Calculated properties

compound; symmetry; system; functional; remark; ionization energy [eV]
In2SeS; P-3m1; sheet, 3 layers; LDA; doubtful; 5.91
rhombohedral SnGeSTe(11-20) surface; R3m, #160; 6.2 Å thick; LDA; -; 4.73
monoclinic zinc metastannate(0 0 1) surface; C2/m, #12; 5.9 Å thick; PBEsol; -; 7.62
CaBiS2F; P4/nmm; sheet, 2 layers; r2SCAN+D3(BJ); -; 5.01
trigonal BaSr2O3(10-10) surface; P-3m1, #164; 6.4 Å thick; PBE; -; 1.27
BiSbTe3; R3m; sheet, 1 layer; HSE06@PBE; doubtful; 5.28
rhombohedral KYS2(11-20) surface; R-3m, #166; 10.1 Å thick; HSE06; -; 5.04
2H-aluminum phosphide(10-10) surface; -; 6.7 Å thick; HSE06@PBE; -; 6.23
BaAl2Si2; Pnma; (010) surface, 8.5 Å film; revPBE; -; 3.26
ZnSiN2; P3m1; (11-20) surface, 4.6 Å film; PBEsol; -; 5.62
monoclinic Ge2BiSb3Te8; Pm, #6; free-standing 2D crystal, number of layers: 1; LDA; doubtful; 5.14
InBr; Cmcm; (010) surface, 6.0 Å film; PBEsol; -; 4.95